Formula, Symmetry, Method, V/N [Å³/atom]
ε-CW₂, -, DFT-PBEsol, 12.3
hexagonal H₂In₂SeTe, #187, PET-OMat-S (machine-learned potential), 19.0
triclinic Cd₂S₂SeZn, #1, DFT-HSE06, 21.9
orthorhombic HgPb₃SeTe₃, #38, DFT (LDA), 30.9